Simulation summary

vdW-DF-C09 predicts that Ag4Au2MgPd [Fmmm] (remark: doubtful: it includes the strain energy of another functional's geometry) has a MgPdAu6–MgPdAg6 mixing energy (I4/mmm endmembers as reference) of 0.819 meV atom⁻¹.